Calculated properties

1T-HfTe$_{2}$ (P$\bar{3}$m1, no. 164)
functional: r2SCAN+rVV10
formation energy per atom: -0.98 eV atom⁻¹

ScAgSe$_{2}$ (P3m1, no. 156)
functional: r2SCAN
volume per atom: 23.8 Å³ per atom